{"compound": "IrAu₅", "space_group": "P1̄", "method": "DFT-r2SCAN", "remark": "doubtful", "mean atomic volume [A^3/atom]": 16.9}
{"compound": "BaIrRh₂In₄", "space_group": "R3̄m", "method": "DFT-PBEsol", "remark": "without LO-TO splitting", "highest-frequency Γ mode without LO–TO splitting [cm^-1]": 194}
{"compound": "Ta₄Ru₃RhGa₂Al₂", "space_group": "Imm2", "method": "DFT-r2SCAN", "θD^el [K]": 318.1}
{"compound": "bowieite (rhodium sesquisulfide)", "method": "r²SCAN+rVV10", "calculated largest energy gap near the Fermi level [eV]": 0.468, "calculated electronic gap between occupied and empty levels [eV]": 0.468, "measured": "band gap = 0.8 eV (orthorhombic, thermal gap)"}
{"compound": "V₂RhC(112̄0) surface", "space_group": "R3m", "system": "8.5 Å thick", "method": "DFT-r2SCAN", "surface energy [J/m^2]": 2.97}
{"compound": "Ni2In3", "space_group": "P-3m1", "system": "Mg substituting for Ni, 1 in 12", "method": "MACE-MPA-0 (machine-learned potential)", "energy of substitution [eV]": 0.85}
{"compound": "lithium orthotantalate (Li₃TaO₄)", "space_group": "I4̄3m", "system": "neutral Li vacancy, 32 atoms per supercell, pure elements as reference", "method": "LAK", "remark": "doubtful: it includes the strain energy of another functional's geometry", "ΔEf [eV]": 5.37}
{"compound": "LiNi₂Si(110) surface", "space_group": "Fm3̄m", "system": "9.7 Å thick", "method": "HISS", "remark": "doubtful: it includes the strain energy of another functional's geometry", "surface energy [J/m^2]": 1.32}
{"compound": "ordered Hg₀.₆Zn₀.₄S", "space_group": "Cm", "system": "neutral Hg-on-Zn antisite defect (site 1 of 2), 30 atoms per supercell, pure elements as reference", "method": "MACE-MPA-0 (machine-learned potential)", "ΔEf [eV]": 1.19}
{"compound": "Lu2ZrO5", "system": "(001) film, about 11 Å thick (on the ordered crystal's own axes), with La for the outermost Lu", "method": "DFT-HSE06", "calculated lowest direct band-gap energy E_dir [eV]": 3.050}
{"compound": "YVGe(100) surface", "space_group": "P4/nmm", "system": "5.8 Å thick", "method": "DFT-r2SCAN", "remark": "doubtful", "calculated E_gap [eV]": 0.00}
{"compound": "Zr2Rh25", "space_group": "Immm", "system": "close pair", "method": "HISS", "remark": "doubtful: it includes the strain energy of another functional's geometry", "E_int of the pair (< 0 for attraction) [eV]": 0.389}